DFT results

| Formula | Space group | Case | Method | Remark | Magnetization M [Bohr magnetons per atom] |
|---|---|---|---|---|---|
| Ca1 Co1 P2 Rh1 | No. 119 | - | optPBE-vdW | - | 0.11 |
| HoCu2Si2 | I4/mmm | - | HISS | - | 0.80 |
| Co1 Ti4 Zr1 | No. 123 | - | DFT-LDA | - | 0.00 |
| Fe1 Ge1 Hf1 | No. 139 | - | r2SCAN+rVV10 | - | 0.85 |
| O1 S2 Sm2 | No. 14 | (010) surface plane, 3.5 Å thick film | GGA-PBEsol | - | 2.00 |
| Ca1 Ge2 Ir1 Mn1 | No. 119 | (100) surface plane, 6.0 Å thick film | r²SCAN | - | 0.75 |
| Cr1 Ga6 La2 | No. 225 | (110) surface plane, 6.3 Å thick film | r²SCAN | not the ground state | 0.47 |
| Ru1 Zn3 | - | (100) surface slab, ~7 Å thick, outermost Zn replaced by Cd | GGA-PBEsol | - | 0.06 |
| Cu3 Ni2 Pt1 | No. 166 | (0001) surface plane, 12.5 Å thick film | r²SCAN | - | 0.25 |
| Mn1 Ni4 Pt2 | No. 2 | - | r²SCAN | - | 1.08 |
| Cs4 O4 Rh1 | No. 12 | - | HISS | - | 0.33 |
| Zr4VCN4 | I4mm | (110) surface, 9.0 Å film | HSE | - | 0.23 |
| Cr5MnRh6 | Cmmm | (010) surface, 16.9 Å film | r²SCAN | not the ground state | 1.24 |
| As2 F12 Mn1 | No. 2 | nanosheet, layer number N = 1 | r²SCAN | - | 0.33 |
| B1 Co6 Sn2 | No. 225 | (111) surface plane, 17.2 Å thick film | r²SCAN | doubtful | 0.76 |
| Fe2 Mn4 Pb1 Si1 | No. 115 | - | GGA-PBEsol | doubtful | 0.51 |
| Ir2 Mn3 Se8 | No. 12 | - | r²SCAN | not the ground state | 0.85 |
| InVO4 | - | (001) film, about 7 Å thick, with Se for the outermost O | GGA-PBEsol | - | 0.11 |
| Cr1 Ga4 Ti4 W1 | No. 83 | - | r²SCAN | - | 0.28 |
| Cr2 La1 P2 | No. 139 | (101) surface plane, 7.1 Å thick film | DFT-LDA | doubtful | 0.48 |
| Fe3 Ni1 Pt2 | No. 123 | (110) surface plane, 5.6 Å thick film | HSE | - | 1.88 |
| As1 Sm1 Te1 | No. 62 | (010) surface plane, 8.1 Å thick film | GGA-PBEsol | - | 1.83 |
| elpasolite Cs2NaUCl6 | - | - | PBEsol+SOC | - | 0.26 |
| Fe2 Yb1 | No. 194 | (10-10) surface plane, 4.3 Å thick film | r²SCAN | 4f moments left out | 1.72 |
| Fe3 Ni2 Pt4 | No. 12 | (100) surface plane, 7.8 Å thick film | HSE12s | - | 1.52 |
| In5 Sc1 Ti4 | No. 123 | (101) surface plane, 11.9 Å thick film | r²SCAN | doubtful | 0.28 |
| MnAu3 | - | (100) film, about 8 Å thick, with Cu for the outermost Au | WC | - | 1.07 |
| HfTiV2O8 | Cmmm | (100) surface, 9.7 Å film | HSE | - | 0.17 |
| Co4 Cu2 Ni1 Pd1 | No. 123 | - | HSE | - | 1.11 |
| Co2 Ga1 Nb1 | No. 225 | (110) surface plane, 4.2 Å thick film | r²SCAN | - | 0.48 |
| I1 Np1 O1 | No. 129 | nanosheet, 2-layer-thick film | sX-LDA | - | 1.33 |
| Ti2Fe3Pt4 | C2/m | (001) surface, 15.3 Å film | HISS | - | 1.13 |